{"compound": "Zr3Si(110) [P4_2/n] on a W(110) [Im-3m] substrate", "method": "r2SCAN+rVV10", "work of separation W_sep [J/m^2]": 4.69, "shortest interfacial contact distance [Å]": 2.45, "work function of the film minus that of the substrate [eV]": -1.39}
{"compound": "GaN with a Mg0.6Hf0.4O1.4 overlayer", "method": "dielectric-dependent PBE0", "remark": "a learned potential made the glass", "computed Eg of the dielectric [eV]": 6.214}
{"compound": "AlGaAs2(001) [P-4m2] [zincblende (100)]/GaP(100) [F-43m], fit 2", "method": "r2SCAN+rVV10 with dielectric-dependent hybrid r2SCAN band edges", "remark": "not checked against measurements", "valence band discontinuity ΔEv (positive if higher in the film) [eV]": 0.24, "conduction band discontinuity ΔEc (positive if higher in the film) [eV]": -0.20}
{"compound": "Y5Ge3(10-10) [P6_3/mcm] on a HfSiS(001) [P4/nmm] substrate", "method": "r2SCAN+rVV10", "work of separation W_sep [J/m^2]": 1.62, "shortest interfacial contact distance [Å]": 2.67, "work function of the film minus that of the substrate [eV]": -1.65}
{"compound": "Ge-on-Al or Ge-on-Ga substitutional defect at the interface of Al0.5Ga0.5As on (001) GaAs", "system": "1.56×10¹⁴ atoms/cm²", "method": "r²SCAN", "energy for Ga-site substitution in the GaAs interior with respect to the main interfacial site [eV]": 0.04, "energy on the Ga site in the eighth atomic layer of GaAs relative to the main interface site [eV]": 0.04, "impurity energy on the Ga sublattice in the fourth atomic plane of GaAs, referenced to the principal interfacial site [eV]": 0.07, "energy for Ga-site substitution in the second GaAs atomic layer with respect to the main interfacial site [eV]": 0.06, "energy on the Al site in the first atomic layer of Al0.5Ga0.5As relative to the main interface site [eV]": 0.06, "energy on the Ga site in the first atomic layer of Al0.5Ga0.5As relative to the main interface site [eV]": 0.00}
{"compound": "SrBr2(100) [P4/n] on a SrGa2Te4(110) [Cccm] substrate", "method": "r2SCAN+rVV10", "work of separation W_sep [J/m^2]": 0.54, "shortest interfacial contact distance [Å]": 2.49, "interface dipole potential step ΔV [eV]": -0.21}
{"compound": "Pd(111)/RuO2(101)", "method": "r2SCAN+rVV10", "work of separation W_sep [J/m^2]": 2.04, "adhesion work (no more than twice the surface energy of the metal) [J/m^2]": 2.04, "angle of contact [deg]": 85, "film–substrate separation [Å]": 1.76}
{"compound": "Ba3GeO(010) [Pnma]/Tb2O2Te(102) [I4/mmm]", "method": "r2SCAN+rVV10 with HSE06 band edges", "remark": "4f levels left out", "valence band discontinuity ΔEv (positive if higher in the film) [eV]": 1.41, "conduction band discontinuity ΔEc (positive if higher in the film) [eV]": 0.23}
{"compound": "MoC(10-10) [P-6m2] on a BiInO3(010) [Pna2_1] substrate", "method": "r2SCAN+rVV10", "remark": "this method failed a lab check: work of separation", "work of separation W_sep [J/m^2]": 1.96}
{"compound": "Cu3Sn(100) [Pmmn] on a HfS2(0001) [P-3m1] substrate", "method": "r2SCAN+rVV10", "shortest interfacial contact distance [Å]": 2.62, "interface dipole potential step ΔV [eV]": -0.52}
{"compound": "HfSi2 in contact with InAlP2(001)", "method": "r²SCAN", "interfacial energy per unit area (γ_int) [J/m^2]": -0.37}
{"compound": "Ru(0001) contact to 1L MoSSe (Se side down)", "method": "r2SCAN+rVV10 with HSE06 band edges", "remark": "this method failed a lab check: a barrier's change between two contacts, against spectra", "Ec − EF at the interface [eV]": 0.941, "EF − Ev at the interface [eV]": 1.007}
{"compound": "Os in contact with diamond(110)", "method": "r²SCAN", "interfacial energy per unit area (γ_int) [J/m^2]": 4.71}
{"compound": "Lu2O3(110) [Ia-3] on a Cu2SiS3(010) [Cc] substrate", "method": "r2SCAN+rVV10", "work of separation W_sep [J/m^2]": 1.79, "shortest interfacial contact distance [Å]": 1.65, "interface dipole potential step ΔV [eV]": -3.10}
{"compound": "Pm-3m ZrRu(100) on F-43m ZnTe(110)", "method": "r2SCAN+rVV10 with HSE06 band edges", "remark": "this method failed a lab check: a barrier's change between two metals on one substrate", "Ec − EF at the interface [eV]": 1.52, "EF − Ev at the interface [eV]": 0.52}
{"compound": "TiAl(101)/B-terminated TiB2(0001)", "method": "r2SCAN+rVV10", "work of separation W_sep [J/m^2]": 5.24, "adhesion work (no more than twice the surface energy of the metal) [J/m^2]": 4.09, "angle of contact [deg]": 0, "film–substrate separation [Å]": 1.88}
{"compound": "interface between Co3Ti and ZrO2", "method": "r²SCAN", "remark": "a learned potential made the glass; this method failed a lab check: effective work function on HfO₂", "EWF [eV]": 4.089}
{"compound": "Te-for-Si substitution at the TiSi2(111)/Si(001) interface, TiSi2 in the C54 phase", "system": "1.12×10¹⁴ atoms/cm²", "method": "HSE06", "remark": "an idealized interface; the same calculation in r2SCAN failed its lab check", "segregation energy from bulk Si [eV]": -2.07, "dopant energy at the interface minus that in bulk C54-TiSi2 [eV]": -1.20, "E_bulk(C54-TiSi2) − E_bulk(Si) of the dopant [eV]": -0.88, "electron barrier change due to interface doping, ΦBn(doped) − ΦBn(clean) [eV]": -0.12}
{"compound": "TaB2(10-11) [P6/mmm]/La2O3(01-11) [P-3m1] Schottky contact", "method": "r2SCAN+rVV10 with HSE06 band edges", "remark": "this method failed a lab check: a barrier's change between two metals on one substrate", "Ec − EF at the interface [eV]": 2.02, "EF − Ev at the interface [eV]": 3.26}
{"compound": "Au(111)/baddeleyite-type ZrO2(−111)", "method": "r2SCAN+rVV10", "film–substrate separation [Å]": 2.08}
{"compound": "Ta2C(0001) [P-3m1]/GaSe(0001) [P-6m2] Schottky contact", "method": "r2SCAN+rVV10 with HSE06 band edges", "remark": "this method failed a lab check: a barrier's change between two metals on one substrate", "Ec − EF at the interface [eV]": 1.44, "EF − Ev at the interface [eV]": 0.34}
{"compound": "PbSnO3/SrHf0.75Ti0.25O3 heterostructure (substrate: PbSnO3(001))", "method": "a dielectric-dependent hybrid + spin-orbit coupling", "remark": "this method failed a lab check: barrier for electrons", "conduction band discontinuity ΔEc (positive if higher in the second layer) [eV]": 0.948}
{"compound": "SrGe in contact with diamond(001)", "method": "r2SCAN with HSE06 band edges", "remark": "this method failed its lab check", "Ec − EF at the interface [eV]": 4.07, "EF − Ev at the interface [eV]": 1.22}
{"compound": "amorphous Si0.7Y0.3O1.35N0.34 on GaN", "method": "r²SCAN", "remark": "a learned potential made the glass", "insulator density [g cm⁻³]": 3.299, "high-frequency dielectric constant of the insulator": 2.968}
{"compound": "Si3N4(10-10) [P6_3/m] on a BaSrTi2O6(100) [I4mm] [perovskite (110)] substrate", "method": "r2SCAN+rVV10", "work of separation W_sep [J/m^2]": 1.68, "shortest interfacial contact distance [Å]": 1.63, "interface dipole potential step ΔV [eV]": 1.10}
{"compound": "interface between Ba3Rh and Al2O3", "method": "r2SCAN with HSE06 band edges", "remark": "a learned potential made the glass; doubtful", "EF − Ev at the interface [eV]": 5.152}
{"compound": "GaN with a Sm0.7Mg0.3O1.35 overlayer", "method": "r2SCAN with hybrid band edges", "remark": "a learned potential made the glass; this method failed a lab check: barrier for electrons; 4f levels left out", "conduction band discontinuity ΔEc (positive if higher in the insulator) [eV]": 1.079}
{"compound": "AlAs0.5Sb0.5/AlAs0.75Sb0.25 heterostructure (substrate: InP(110))", "method": "HSE06 + spin-orbit coupling", "conduction band discontinuity ΔEc (positive if higher in the second layer) [eV]": -0.060, "valence band discontinuity ΔEv (positive if higher in the first layer) [eV]": 0.138, "computed Eg(first layer) [eV]": 1.520, "computed Eg(second layer) [eV]": 1.599}
{"compound": "Nb(100) [Im-3m] on a HfZrO4(001) [P-1] [baddeleyite (001)] substrate", "method": "r2SCAN+rVV10", "shortest interfacial contact distance [Å]": 2.02, "interface dipole potential step ΔV [eV]": -0.20}
{"compound": "In in contact with H-terminated diamond(001)", "method": "r²SCAN", "interfacial energy per unit area (γ_int) [J/m^2]": 0.53}
{"compound": "GaN with an Al0.9Hf0.1O1.55 overlayer", "method": "r2SCAN with hybrid band edges", "remark": "a learned potential made the glass", "valence band discontinuity ΔEv (positive if higher in the semiconductor) [eV]": 1.574}
{"compound": "Ta2Se(001) [P4/nmm] on a CuTe(001) [Pmmn] substrate", "method": "r2SCAN+rVV10", "work of separation W_sep [J/m^2]": 0.40, "shortest interfacial contact distance [Å]": 3.43, "work function of the film minus that of the substrate [eV]": -0.97}